Calculated properties

Compound  Case  Theory  Remark  Shortest bond length W-W [Å]  Longest bond length W-W [Å]  Bond length W-Ga (to the adsorbate) [Å]
bare W(110)  surface W atom (bonded to 10 W, and to Ga of the adsorbate; level with the adsorbate-free surface's top heavy atom; one of 3 alike) beside reacted GaMe3 (split into CH3Ga (on W) and 2 × CH3 (on W)), coverage 0.88 per nm²  r2SCAN+rVV10  other products may be lower  2.68  3.27  2.57